First-principles data

Fe3Co4Pt in Cmmm, +2.4% uniaxial strain along [001] by EAM (force field) (remark: doubtful: it relaxed to a cell whose proportions differ from the given one's by over 8%) => volume 11.4 Å³ per atom
monoclinic Au7TlO4 in C2/m, No. 12 by PBEsol => mean electron mass 0.40 electron masses
monoclinic SnCdCu2O4 in C2/m, No. 12, biaxial ε_∥ = -0.75%, (001) plane by PBEsol => volume 13.8 Å³ per atom
trigonal AlScN2 in P3m1, No. 156, uniaxial strain ε = -2.4% along [11-20] by PBEsol (remark: doubtful) => mean electron mass 0.81 electron masses